Simulation summary

Task: estimate the rVV10 result for CO2 in P42/mnm (at 4 GPa).
Answer: lowest optical phonon frequency at Γ (imaginary shown as negative) 144.3 1/cm

Q: What does PET-MAD-S 1.6 (machine-learned potential) give for P3S2Te2 in C2/m?
A: The lowest optical phonon frequency at Γ (imaginary shown as negative) is -209.1 1/cm.

Task: estimate the DFT (PBEsol) result for L10 FeNi in P4/mmm.
Answer: lowest optical phonon frequency at Γ (imaginary shown as negative) 213.0 1/cm

Q: What does DFT-LDA give for MnFe2Pt in I-4m2 (remark: not the ground state; doubtful)?
A: The lowest optical phonon frequency at Γ (imaginary shown as negative) is 142.8 1/cm.

Q: What does PET-OMAD-S (machine-learned potential) give for Ag4La5Zn in P4/mmm (remark: doubtful: it relaxed to a cell whose proportions differ from the given one's by over 8%)?
A: The lowest optical phonon frequency at Γ (imaginary shown as negative) is 28.55 1/cm.

Task: estimate the BEEF-vdW result for CaINSr in P63mc.
Answer: lowest optical phonon frequency at Γ (imaginary shown as negative) 44.62 1/cm

Q: What does PET-MAD-S 1.6+D3(BJ) (machine-learned potential) give for C10F4N4S4 in P21/c (using the C10H4N4S4 cell parameters)?
A: The lowest optical phonon frequency at Γ (imaginary shown as negative) is 33.14 1/cm.

Q: What does PET-OMat-S (machine-learned potential) give for AgY in Cmcm?
A: The lowest optical phonon frequency at Γ (imaginary shown as negative) is 85.75 1/cm.

Task: estimate the HSE06 hybrid DFT result for Co3PtAl4 in Pmmm.
Answer: lowest optical phonon frequency at Γ (imaginary shown as negative) 128.2 1/cm

Task: estimate the DFT (PBEsol) result for CuOScSe in R-3m.
Answer: lowest optical phonon frequency at Γ (imaginary shown as negative) 99.59 1/cm

Task: estimate the SevenNet-l3i5 (machine-learned potential) result for Cd4SSeTe2 in P-4m2.
Answer: lowest optical phonon frequency at Γ (imaginary shown as negative) 31.38 1/cm

Q: What does SevenNet-l3i5 (machine-learned potential) give for N4UW in P4/mmm (+1.5% equibiaxial strain in (001))?
A: The lowest optical phonon frequency at Γ (imaginary shown as negative) is -223.6 1/cm.

Q: What does MACE-MPA-0 (machine-learned potential) give for Au2Ba3P4Zn2 in P-3m1?
A: The lowest optical phonon frequency at Γ (imaginary shown as negative) is 38.20 1/cm.

Q: What does r2SCAN meta-GGA give for Ag8Zr in I4/mmm?
A: The lowest optical phonon frequency at Γ (imaginary shown as negative) is 75.82 1/cm.

Task: estimate the DFT (PBEsol) result for BaCoP2Rh in I-4m2.
Answer: lowest optical phonon frequency at Γ (imaginary shown as negative) 92.46 1/cm

Q: What does MACE-MPA-0 (machine-learned potential) give for Ag3La2Pt3 in Amm2?
A: The lowest optical phonon frequency at Γ (imaginary shown as negative) is 50.29 1/cm.

Q: What does GFN1-xTB (tight binding) give for SiGe11 in C222?
A: The lowest optical phonon frequency at Γ (imaginary shown as negative) is 60.79 1/cm.

Q: What does PET-OMat-S (machine-learned potential) give for CsN2Sb in Fd-3m?
A: The lowest optical phonon frequency at Γ (imaginary shown as negative) is -207.9 1/cm.

Q: What does PET-OMat-S (machine-learned potential) give for AsCaHMn in P4/nmm?
A: The lowest optical phonon frequency at Γ (imaginary shown as negative) is 116.2 1/cm.

Q: What does PET-OMat-S (machine-learned potential) give for AlNiTcTi in F-43m?
A: The lowest optical phonon frequency at Γ (imaginary shown as negative) is 215.6 1/cm.

Q: What does MACE-MPA-0 (machine-learned potential) give for Bi2RuAlO6 in R-3m?
A: The lowest optical phonon frequency at Γ (imaginary shown as negative) is -173.9 1/cm.

Task: estimate the PET-OMat-S (machine-learned potential) result for CoHf4Se8 in C2/m.
Answer: lowest optical phonon frequency at Γ (imaginary shown as negative) 67.41 1/cm

Task: estimate the r2SCAN+D3(BJ)-ATM result for Sr2Zr3O8 in C2/m.
Answer: lowest optical phonon frequency at Γ (imaginary shown as negative) 105.5 1/cm, ⟨ε_∞⟩ 3.659 and isotropically averaged refractive index n(λ → ∞) 1.913

Task: estimate the PET-OMat-S (machine-learned potential) result for Cd12V in Im-3.
Answer: lowest optical phonon frequency at Γ (imaginary shown as negative) 37.74 1/cm

Task: estimate the DFT (PBEsol) result for IrNiCu2 in C2/m.
Answer: lowest optical phonon frequency at Γ (imaginary shown as negative) 111.0 1/cm

Q: What does PET-OMat-S (machine-learned potential) give for GeIn2S4 in I-4m2?
A: The lowest optical phonon frequency at Γ (imaginary shown as negative) is -134.2 1/cm.

Q: What does r2SCAN+D3(BJ) give for C6H2F4O2 in P21/c?
A: The lowest optical phonon frequency at Γ (imaginary shown as negative) is 41.86 1/cm.

Q: What does DFT (PBEsol) give for AsB4Ga2Sb5 in Pmm2?
A: The lowest optical phonon frequency at Γ (imaginary shown as negative) is 45.69 1/cm.

Q: What does DFT (PBEsol) give for AlCsP2Zn in C2/m?
A: The lowest optical phonon frequency at Γ (imaginary shown as negative) is 43.63 1/cm.

Task: estimate the MACE-MPA-0 (machine-learned potential) result for Al5Ru6Ta in Cmmm.
Answer: lowest optical phonon frequency at Γ (imaginary shown as negative) 113.0 1/cm

Q: What does r2SCAN+D3(BJ) give for SnF4 (tin tetrafluoride) in C2/c (pressure: 4 GPa)?
A: The lowest optical phonon frequency at Γ (imaginary shown as negative) is 124.0 1/cm.

Task: estimate the DFT (PBEsol) result for Pd6Pt in C2/m.
Answer: lowest optical phonon frequency at Γ (imaginary shown as negative) 94.70 1/cm